First-principles data

CH2NH2 adsorbed on Si-terminated TiSi(210) (axes b < c < a) by rev-vdW-DF2 => net Bader charge on the adsorbate -0.62 e, work function change on adsorption (one adsorbate per 0.97 nm²) -0.97 eV, highest harmonic wavenumber of the adsorbate 3435 cm-1
reactant complex of the gas-phase reaction Hf(CH3O)(MeCp)2(CH3) + C6H5OH → Hf(OC6H5)(CH3O)(MeCp)2 + CH4, singlet; second reactant: a molecular model of a phenolic hydroxyl; surface modeled: an oxidised carbon mask, or a resist by ωB97X-D3(BJ) => entropy at 298 K and 1 bar relative to the separated reactants -189.3 J/(mol K), total Hirshfeld charge on the first reactant's atoms 0.10 e
a-InGaZnO (In:Ga:Zn = 4:1:1) with one O atom replaced by N, charge +1, as N bonded to an O, with O bonded to In at 2.19 Å, In at 2.26 Å, In at 2.35 Å, and N bonded to In at 2.17 Å, In at 2.23 Å, In at 2.23 Å by r²SCAN (remark: a learned potential made the glass) => O-N bond length 1.561 Å, highest harmonic wavenumber of the defect's atoms, with the host held 708 cm-1, Bader charge of that O -0.91 e, Bader charge of that N -0.87 e
InP (001) 2x2 with H surface termination, reaction P2(g) → P2* (adsorption of a growth species), one H on each dimer, 1.39 nm² cell by r2SCAN+rVV10 (remark: not checked against measurements) => adsorption energy (negative if bound) -0.82 eV